trigonal ordered Hf0.25Zr0.5Ti0.25S2 [P3m1, no. 156], vanadium substituting for Ti, 1 of 4 replaced | r²SCAN+D3(BJ) (remark: doubtful: the run may have ended in a false, metastable or unconverged electronic or spin state) | calculated energy gap between occupied and unoccupied states 0.000 eV